Simulation summary

antipolar Pbca-Hf₀.₇₅Zr₀.₂₅O₂ with 6.25% of the host cations replaced by gallium and 1.56% of the oxygen sites left vacant to compensate, zero pressure, one Hf₂₃Zr₇Ga₂O₆₃ SQS / r2SCAN+rVV10 / effective coordination of Ga atoms 5.0 / average bond length of Ga 1.986 Å / effective coordination of Hf atoms 6.8 / average bond length of Hf 2.132 Å / effective coordination of Zr atoms 6.5 / average bond length of Zr 2.134 Å
vacancy-compensated layered hexagonal GaN (buckling fixed at zero, 18.8 cation% Ca, 6.25% of N sites vacant), zero pressure, one Ga₃₉Ca₉N₄₅ SQS / r2SCAN+rVV10 / effective coordination of Ga atoms 3.5 / average bond length of Ga 1.950 Å / effective coordination of Ca atoms 3.9 / average bond length of Ca 2.291 Å / effective coordination of N atoms 3.4 / average bond length of N 1.968 Å
layered hexagonal (held flat) GaN with Sr on 4.17% of the cation sites and Ge on 4.17% of the cation sites, stress-free, one quasi-random Ga44Sr2Ge2N48 cell / r2SCAN+rVV10 / effective coordination of Ga atoms 3.6 / average bond length of Ga 1.947 Å / effective coordination of Sr atoms 4.6 / average bond length of Sr 2.340 Å / effective coordination of Ge atoms 4.5 / average bond length of Ge 1.952 Å
antipolar Pbca-Hf₀.₅Zr₀.₅O₂ with 12.5% of the host cations replaced by gallium and 3.12% of the oxygen sites left vacant to compensate, epitaxially strained to the (111) plane of the polar phase at -2% biaxial strain, in its own lowest-energy orientation, single Hf₁₄Zr₁₄Ga₄O₆₂ SQS / r2SCAN+rVV10 / effective coordination of Ga atoms 5.4 / average bond length of Ga 1.985 Å / effective coordination of Hf atoms 6.5 / average bond length of Hf 2.107 Å / effective coordination of Zr atoms 6.7 / average bond length of Zr 2.134 Å
wurtzite GaN with Zn on 12.5% of the cation sites and Ge on 12.5% of the cation sites, stress-free, one quasi-random Ga36Zn6Ge6N48 cell / r2SCAN+rVV10 / effective coordination of Ga atoms 3.9 / average bond length of Ga 1.940 Å / effective coordination of Ge atoms 3.9 / average bond length of Ge 1.878 Å / effective coordination of Zn atoms 4.0 / average bond length of Zn 2.011 Å
cubic rocksalt (B1) GaN with lithium and phosphorus substituting 4.17% and 4.17% of the cations, respectively, zero pressure, one Ga₄₄Li₂P₂N₄₈ SQS / r2SCAN+rVV10 / effective coordination of Ga atoms 5.7 / average bond length of Ga 2.093 Å / effective coordination of P atoms 4.9 / average bond length of P 1.778 Å / effective coordination of Li atoms 5.8 / average bond length of Li 2.198 Å